compound	symmetry	functional	result
rhombohedral Br6GaIn2Y	R3	r2SCAN+SOC	valence spin splitting 0.00 meV; valence spin splitting coefficient α 0.06 eV Å; conduction spin splitting 38 meV
triclinic Ag2BaCeCl8	P-1	r2SCAN+SOC	valence spin splitting 0.00 meV; valence spin splitting coefficient α 0.00 eV Å; conduction spin splitting 0.00 meV; conduction spin splitting coefficient α 0.00 eV Å